Crystal; Space group; Case; Functional; Result
silver copper indium telluride AgCuIn2Te4; I-42m; (100) slab, 6.3 Å thick film; DFT-PBEsol; surface energy per unit area 0.7 J m⁻²
intermetallic Ag2CuAl; P2/m; neutral Al vacancy (VAl), 32-atom host supercell; DFT-HSE06; density of states within about 0.4 eV of the Fermi energy 0.238 states/eV per atom